Simulation summary

crystal & symmetry & functional & atomic volume [Å3/atom] \\
\hline
Re₂WB₆ & Cmcm & r2SCAN & 9.2 \\
lithium orthothiostannate & C2 & PBEsol & 19.9 \\
KHgF2 & I4/mmm & r2SCAN & 18.1 \\
IrTm₂Li₃ & P4/mmm & PBE & 21.6 \\